1. HCOOH* decomposition into HCO* and OH* on the Rh(211) surface carrying 1.7 acac groups per nm², 1.78 nm² cell, acac: acetylacetonate: rev-vdW-DF2 (remark: this method missed its lab check on clean surfaces' barriers) Ea from the adsorbed reactant 0.49 eV, reverse barrier referenced to the products adsorbed separately 1.09 eV
2. CHCHCCHCC* → CCHCC* + C2H2* on Ir(100): optB88-vdW//rev-vdW-DF2 (remark: the same calculation in rev-vdW-DF2 missed its lab check) Ea from the adsorbed reactant 1.31 eV
3. the reaction CH3OH* → CH3* + OH* on Ru(10-15) precovered with 1.8 (Cp) per nm², 1.69 nm² cell: optB88-vdW//rev-vdW-DF2 (remark: the same calculation in rev-vdW-DF2 missed its lab check on clean surfaces' barriers) Ea from the adsorbed reactant 1.41 eV, reverse barrier referenced to the products adsorbed separately 2.96 eV, apparent activation barrier, referenced to the gas-phase reactant 0.55 eV
4. CH3CH2I* dissociation to CH2CH2I* + H* on PF3/Mo(110) with 3.6 PF3 species/nm², surface cell area 1.12 nm²: RPBE//rev-vdW-DF2 (remark: the saddle is mainly another motion than the bond's breaking; further bonds break past the saddle) Ea from the adsorbed reactant 0.50 eV, reverse barrier referenced to the products adsorbed separately 0.46 eV